Bi2(CN2)3 (R-3c) | r2SCAN | mass density: 4.50 g/cm^3 | formation energy with respect to competing phases: 242 meV per atom | E_coh: 4.87 eV per atom